Li2BaAsP (I4mm) by GGA-PBEsol -> volume 20.6 Å³/atom